We ran RPBE on Pd diffusion along the (10-12)[1-210] symmetric tilt grain boundary in hcp Ru (remark: the same calculation in r2SCAN missed its lab check) and found that its Em of the substitutional Pd–Ru vacancy pair along [1-210] is 2.41 eV and its Em of the substitutional Pd–Ru vacancy pair along [10-1-1] is 2.78 eV.